Q: What does DD-PBE0 on HSE06 geometries give for the boron-vacancy pair (B_Ga–V_Ga) in GaN (charge -2, spin 1/2, about C1 symmetry, nucleus: Ga with 4 N at 1.93 to 2.00 Å, 2.0 Å from the atom with the most spin) (remark: the isotropic part lacks core polarization)?
A: The ⁶⁹Ga isotropic hyperfine coupling is -90.7 MHz and the axial hyperfine coupling constant b of ⁶⁹Ga (with A∥ = a + 2b) is -2.79 MHz.

Task: estimate the PBEsol on HSE06 geometries result for the carbon-vacancy pair (C_O–V_O) in β-Ga2O3 in C2/m (charge +1, spin 1/2, on the O site with 3 Ga at a mean 1.91 Å and the O site with 4 Ga at a mean 2.01 Å, about Cs symmetry, nucleus: Ga with 4 O at 1.79 to 2.04 Å, part of the defect, 4.96 Å from the atom with the most spin) (remark: this charge is never the stable one; the isotropic part lacks core polarization).
Answer: ⁶⁹Ga isotropic hyperfine coupling 0.16 MHz and axial hyperfine coupling constant b of ⁶⁹Ga (with A∥ = a + 2b) 0.13 MHz